Crystal & Space group & Case & Theory & Remark & Result \\
\hline
α-quartz silica & No. 154 & mercury at the silicon position, charge +1, spin 3/2, about C1 symmetry, nucleus: Si with 4 O at 1.59 to 1.67 Å, 1.67 Å from the atom with the most spin & DD-PBE0 on HSE06 geometries & a lower, rearranged state exists; the ground state is unsure; the isotropic part lacks core polarization & isotropic part of the ²⁹Si hyperfine tensor 13.6 MHz; axial component b of the ²⁹Si hyperfine tensor (A∥ = a + 2b) -0.30 MHz \\
gas-phase ligand-exchange reaction MoBr$_{4}$ + SiH$_{2}$Cl$_{2}$ → MoHBr$_{3}$ + SiHBrCl$_{2}$ & - & - & transition-state theory with Eckart tunneling on r2SCAN-D4//ωB97X-D3(BJ) & not checked against measurements; part of the path wasn't followed, so the barrier may be higher & log10 k at 100 °C (high-pressure limit, k in cm³ molecule⁻¹ s⁻¹) -27.5; log10 k at 200 °C (high-pressure limit, k in cm³ molecule⁻¹ s⁻¹) -24.8; log10 k at 300 °C (high-pressure limit, k in cm³ molecule⁻¹ s⁻¹) -23.0; log10 k at 400 °C (high-pressure limit, k in cm³ molecule⁻¹ s⁻¹) -21.7 \\
the transition state of the gas-phase ligand exchange Mo(CH2CHCH2)Cp(CO)2 + TiCl4 → MoCpCl(CO)2 + Ti(CH2CHCH2)Cl3 & - & singlet path, step 2 of 2 & ωB97X-D3(BJ) & - & absolute value of the imaginary frequency 79 1/cm; r(Mo–Cl) for the extra bond linking the two reactants 3.38 Å; Mayer bond order of the additional Mo–Cl bond between the two reactants 0.12; Hirshfeld partial charge summed over the first reactant's atoms 0.32 e \\
the aqueous cleavage of the Mo-O bond of MoO2(OH)-OMoO2OH (a cluster model of MoO3) by H3PO4 & - & 4 further explicit waters, etchant at 1 mol/L, a path on which the metal first binds the new group & ωB97M-V/SMD//B3LYP-D4 & this method missed its lab check; the change with temperature is unreliable; the metal has fewer neighbors than in many solids, so may react far more easily than its film; the metal may hold too few waters; ωB97M-V's barriers on metals are below measured ones; forms with a further bridge, which can be much lower, were left out & Gibbs free energy barrier at 80 °C (largest rise from the reactants or any preceding minimum) 45.7 kJ/mol; log10 of the Eyring rate constant per bond (s⁻¹) at 80 °C and 1 M etchant 6.1; Gibbs free energy barrier at 160 °C (largest rise from the reactants or any preceding minimum) 56.7 kJ/mol; log10 of the Eyring rate constant per bond (s⁻¹) at 160 °C and 1 M etchant 6.1 \\
dinickel silicide & No. 62 & Cl$_{\mathrm{i}}$ migration, slowest axis ∥ [001] & RPBE + harmonic transition-state theory on rescaled r2SCAN geometries and vibrations & not checked against measurements; the small cell strains the interstitial, raising its energy; the small cell strains the saddle, raising its energy; an unconverged hop may be higher; most of the impurity would be trapped at vacancies, so a measured diffusivity would be lower & log₁₀ D (D in m²/s) at 100 °C -16.3; log₁₀ D (D in m²/s) at 400 °C -12.0; log₁₀ D (D in m²/s) at 800 °C -10.1; effective activation energy of diffusivity, −k$_{B}$ d(ln D)/d(1/T), at 400 °C 0.70 eV; log10 of the diffusion pre-exponential factor D$_{0}$ (m²/s) at 400 °C -6.8 \\
a Si dangling bond (backed by three C) near the interface of Al2O3 on 4H-SiC(0001) & - & 0.8 Å into the 4H-SiC from interface 1, the Si face, (0001), of 4H-SiC against Al2O3, total charge 0, reaction: Si• + HCl → Si-Cl + H & LC-ωPBE & one path at one site in one model; the start was held apart, and is no minimum; not checked against measurements & IS energy referenced to the separated reactants, neutral dangling bond and gas-phase HCl 1.18 eV \\
hydroxyl-terminated alpha-Al$_{2}$O$_{3}$(1$\bar{1}$02) with 4.1 terminal and 4.1 bridging OH groups per square nanometer & - & C atom (in C3H9Si; bonded to 3 H and Si; one of 3 alike) of reacted SiMe3Cl (split into C3H9Si (on O) and Cl (on Al)), adsorbed at an areal density of 0.82/nm² & PBEsol ΔSCF on r2SCAN+rVV10 geometries & its lab check passed, but had no case like this; other products may be lower & binding energy E$_{b}$ of the carbon 1s level with respect to the vacuum level of the surface without adsorbates (calibrated to one measured line) 289.47 eV \\
tungsten carbide & No. 187 & fluorine atoms randomly occupying carbon lattice sites, 11.8 defects per 100 lattice sites, i.e. 24% of the C sublattice, static lattice, directionally averaged & PBEsol + Kubo-Greenwood & many defects may have changed form on relaxing & ρ$_{res}$ 258 uOhm cm; residual electrical resistivity normalized by defect concentration 22 μΩ cm per % of sites \\
Sn substituting for W at the (211) twin boundary in C11b WSi2 & - & one solute atom per 0.85 nm² & GGA-PBEsol & not checked against measurements & change in Griffith work of interfacial separation per solute atom (Rice-Wang, negative if embrittling), solute at the energetically preferred site on either fracture surface -3.57 eV \\
amorphous indium zinc oxide with an atomic In:Zn ratio of 5:1 & - & In atom (bonded to 5 O and 1 H; to 6 O without the defect; 1.89 Å from the defect) at interstitial H (charge -1; as H on metal; nearest metals In at 1.8 Å, In at 1.9 Å, In at 3.0 Å, In at 3.5 Å and Zn at 3.6 Å) & r²SCAN & not checked against measurements; a learned potential made the glass; usually not the lowest form at this charge; without the cell's charged background, about 0.2 eV higher per unit of positive charge; with the core hole its sign may differ & In 1s XPS binding energy shift (initial-state approximation) referenced to the mean of all In sites in the defect-free film 0.28 eV; initial-state ΔBE(In 1s) vs. the same atom without the defect -0.20 eV \\
lone Mg adatom at a step of Pt(100) whose edge runs along a close-packed row & - & - & r2SCAN+rVV10 & the program warned about an electronic state & step attachment energy at the ascending step edge, relative to the terrace (negative if bound to the step) -0.332 eV \\
osmium & No. 194 & gold diffusion via vacancies, replacing osmium, with an osmium-site vacancy as its partner & r²SCAN & - & gold Bader net charge in the minimum-energy state -0.38 e; local magnetic moment on Au in the most stable configuration 0 μ_B; relaxation volume in the lowest-energy state -1.6 Å³; shortest Au-Os distance in the lowest-energy state 2.68 Å \\
amorphous indium gallium oxide with an atomic In:Ga ratio of 1:2 & - & O atom (bonded to 2 In and 1 Ga; 2.98 Å from the defect) at an O vacancy (charge +2; the missing O was bonded to 1 In and 2 Ga; nearest metals Ga at 1.7 Å, Ga at 2.0 Å, In at 2.5 Å, Ga at 3.0 Å and Ga at 3.0 Å) & HSE06 on r2SCAN geometries & such values missed their lab check; a learned potential made the glass & ¹⁷O quadrupole coupling constant (C_Q) 5.32 MHz \\
amorphous In-Zn oxide (In:Zn = 1:3) & - & O atom (bonded to 4 Zn; 3.10 Å from the defect) at two interstitial H from a split H2 (charge 0; as one H on metal and a hydroxyl; the metals nearest to either H are Zn at 1.6 Å, Zn at 1.7 Å, Zn at 2.5 Å, Zn at 2.5 Å and In at 2.7 Å) & HSE06 on r2SCAN geometries & such values missed their lab check; a learned potential made the glass; includes a lasting rearrangement of the glass & ¹⁷O quadrupole coupling constant (C_Q) 1.78 MHz \\
zircon-type hafnium silicate & - & erbium at the hafnium position & DD-RSH-CAM & a lower state may be missing; a further charge may be stable; this method missed its lab check & lower limit of the stable charge states -1 e \\
zirconium disilicide & No. 63 & O$_{\mathrm{i}}$ migration, along [100], the fastest diffusion direction & RPBE + harmonic transition-state theory on rescaled r2SCAN geometries and vibrations & not checked against measurements; an unconverged hop may be higher; most of the impurity would be trapped at vacancies, so a measured diffusivity would be lower & log₁₀ D (D in m²/s) at 100 °C -15.5; log₁₀ D (D in m²/s) at 400 °C -11.4; log₁₀ D (D in m²/s) at 800 °C -9.5; effective activation energy of diffusivity, −k$_{B}$ d(ln D)/d(1/T), at 400 °C 0.69 eV; log10 of the diffusion pre-exponential factor D$_{0}$ (m²/s) at 400 °C -6.2 \\
monoclinic hafnium oxide & No. 14 & copper–scandium defect pair (Cu$_{\mathrm{i}}$–Sc$_{\mathrm{Hf}}$), spin-polarized, total moment 0 μB at charge state 0 and 1 μB at charge state -1, not the lowest-energy structure but a metastable one at charge state 0 & HISS & one charge is never the lowest (negative U); the host also self-traps holes; such values missed their lab check & vertical optical emission energy, defect to valence band, charge -1 before capture 4.54 eV \\
the reaction cyclo[C(C)CHCHCHCH]* → CHCHC(C)CHCH* on Si-terminated HfSi(210) (axes b < c < a) & - & - & optB88-vdW//rev-vdW-DF2 & the same calculation in rev-vdW-DF2 missed its lab check & E$_{a}$ from the adsorbed reactant 1.47 eV \\
a-Al$_{2}$O$_{3}$/a-InGaZnO$_{4}$ stack & - & O vacancy with added N (charge +5; 1.8 Å into the amorphous Al2O3 from the interface; nearest its centre are N at 0.0 Å, O at 1.2 Å and O at 1.2 Å) in a stack & PBEsol on HSE06 geometries & atoms' shifts narrowly missed their lab check; one small model of the interface; includes a wider rearrangement of the stack; an unsure alignment; atoms move off their sites & change in initial-state O 1s binding energy caused by the defect at one atom 3.4 Å from its centre -0.11 eV; defect-induced chemical shift of the oxygen 1s binding energy (initial state, one atom, lower-valued of 2 environments at 3.5 Å from the defect centre) 0.51 eV; initial-state O 1s BE shift due to the defect for the atom with the higher of 2 distinct values 3.5 Å from its center 0.79 eV; change in initial-state O 1s binding energy caused by the defect at one atom 3.6 Å from its centre 1.90 eV \\
amorphous In-Ga-Zn-O (In:Ga:Zn = 4:1:1) & - & In atom (with a share of the trapped electrons; neighbours O at 2.16, 2.18, 2.30 and 2.50 Å; nearest metal Ga at 2.78 Å; 3.07 Å from the defect) at an O vacancy holding one H (charge -1; as H on metal; the missing O was bonded to 3 In; nearest metals In at 2.0 Å, In at 2.1 Å, In at 2.3 Å, In at 3.1 Å and In at 3.3 Å) & LAK ΔSCF on r2SCAN geometries & not checked against measurements; a learned potential made the glass; metals trap two of the electrons, and in HSE06 such forms are almost never as stable as charge +1; includes a lasting rearrangement of the glass; without the cell's charged background, about 0.2 eV higher per unit of positive charge & In 3d BE shift vs. mean In BE of the defect-free film 0.00 eV \\
otherwise clean Si(001)-2×1, with one P atom just under the site & - & reaction SiH2Cl* → SiHCl* + H* (decomposition of an adsorbed fragment; the group's H moves to a surface Si atom that is three or more bonds from its site, and its Si atom bonds to a surface Si atom that is two bonds from its site) at the two atoms of one dimer (Si-SiH2Cl and Si-Cl), 2.36 nm² cell & RPBE//r2SCAN+rVV10 & not checked against measurements; a bare dimer is flat rather than buckled in some state; its electronic state is in doubt; the reference surface relaxed to a lower form & reaction energy ΔE -0.04 eV \\
amorphous In-Ga-Zn-O (In:Ga:Zn = 1:1:2) & - & In atom (bonded to 5 O; 3.01 Å from the defect) at an O vacancy holding one H (charge -1; as H on metal; the missing O was bonded to 1 Ga and 2 Zn; nearest metals Zn at 1.6 Å, Ga at 1.7 Å, Zn at 2.1 Å, Zn at 3.2 Å and Ga at 3.3 Å) & LAK on r2SCAN geometries & such values missed their lab check, which had only other elements; a learned potential made the glass; it may ionize in a larger cell; metals trap two of the electrons, and in HSE06 such forms are almost never as stable as charge +1 & indium-115 quadrupolar coupling C_Q -105 MHz \\
monoclinic zirconia & No. 14 & technetium at the zirconium position, charge +2, spin 1/2, about C1 symmetry, nucleus: O with 1 Tc at 1.81 Å and 2 Zr at 2.27 to 2.28 Å, 1.81 Å from the atom with the most spin & r2SCAN on HSE06 geometries & in a test radical the isotropic part was over 25% off the all-electron value & isotropic hyperfine parameter a for ¹⁷O -2.59 MHz; ¹⁷O anisotropic HFCC A$_{aniso}$ (A∥ = A$_{iso}$ + 2A_aniso) -12.4 MHz \\
Cu(111) (clean surface) & - & Co atom (bonded to 3 C and N, and to 3 Cu of the surface) of intact adsorbed Co(CO)3(NO), adsorbed at an areal density of 1.14/nm² & r2SCAN+rVV10 & - & minimum Co–C bond length 1.77 Å; longest Co-C bond distance 1.81 Å; bond length d(Co-N) 1.91 Å; shortest Co(adsorbate)–Cu(surface) bond length 2.48 Å; d$_{max}$(Co–Cu) to the surface 2.59 Å; vertical distance above the highest heavy atom of the adsorbate-free surface 2.1 Å \\